Calculated properties

Formula & Case & Functional & Remark & log10 of the one-way (forward) rate per site in s⁻¹ at 250 °C, with no reverse reaction \\
\hline
bare W(110) surface & reaction AlMe3 → AlMe2* + Me* (AlMe3 = trimethylaluminium) at a full inhibitor layer of aniline (bound by aniline → C6H6N* + ½ H2; 2.0 per nm²), supercell area 1.48 nm², p_gas = 10 Pa & transition-state theory on r2SCAN+rVV10 & not checked against measurements; with estimated vibrations & 4.4 \\